{"compound": "AlAg", "space_group": "No. 156", "system": "lattice parameters set to AlCu values", "method": "GGA-PBEsol", "c-axis resistivity scaling figure of merit (ρ_0λ) [10⁻¹⁶ Ω m²]": 11.89}
{"compound": "TaGa3", "space_group": "No. 139", "method": "GGA-PBEsol", "c-axis resistivity scaling figure of merit (ρ_0λ) [10⁻¹⁶ Ω m²]": 31.00}
{"compound": "Li3Ga2", "space_group": "No. 166", "method": "GGA-PBEsol", "c-axis resistivity scaling figure of merit (ρ_0λ) [10⁻¹⁶ Ω m²]": 17.99}
{"compound": "YPd2Si2", "space_group": "No. 139", "method": "r2SCAN meta-GGA", "c-axis resistivity scaling figure of merit (ρ_0λ) [10⁻¹⁶ Ω m²]": 7.523}
{"compound": "AgSn3", "space_group": "P-6m2", "method": "r2SCAN meta-GGA", "c-axis resistivity scaling figure of merit (ρ_0λ) [10⁻¹⁶ Ω m²]": 11.77}
{"compound": "LaCo2B2", "space_group": "No. 139", "system": "+1% [001] uniaxial strain", "method": "r2SCAN meta-GGA", "c-axis resistivity scaling figure of merit (ρ_0λ) [10⁻¹⁶ Ω m²]": 12.21, "E_strain [meV per atom]": 0.643, "uniaxial stress σ (positive in tension) [GPa]": 1.652}
{"compound": "hexagonal close-packed Re", "system": "(0001) biaxial strain, ε = -2.4%", "method": "GGA-PBEsol", "c-axis resistivity scaling figure of merit (ρ_0λ) [10⁻¹⁶ Ω m²]": 4.060, "E_strain [meV per atom]": 45.96, "average in-plane stress (tensile positive) [GPa]": -21.86}
{"compound": "NbRu3Al2", "space_group": "No. 164", "method": "r2SCAN meta-GGA", "c-axis resistivity scaling figure of merit (ρ_0λ) [10⁻¹⁶ Ω m²]": 17.06}
{"compound": "CaRu2P2", "space_group": "I4/mmm", "method": "r2SCAN meta-GGA", "c-axis resistivity scaling figure of merit (ρ_0λ) [10⁻¹⁶ Ω m²]": 14.39}
{"compound": "ZrTi2C3", "space_group": "P-3m1", "method": "r2SCAN meta-GGA", "c-axis resistivity scaling figure of merit (ρ_0λ) [10⁻¹⁶ Ω m²]": 23.11}
{"compound": "hexagonal WC", "space_group": "P-6m2", "method": "r2SCAN meta-GGA", "c-axis resistivity scaling figure of merit (ρ_0λ) [10⁻¹⁶ Ω m²]": 32.00}
{"compound": "BaAu5", "space_group": "No. 191", "method": "GGA-PBEsol", "c-axis resistivity scaling figure of merit (ρ_0λ) [10⁻¹⁶ Ω m²]": 9.416}